Compound  Case  Method  Mixing energy relative to isostructural Sn3Se2S4 and Sn3Te2S4 sheets [meV atom⁻¹]
Sn3TeSeS4  sheet  PBEsol+D3(BJ)  3.462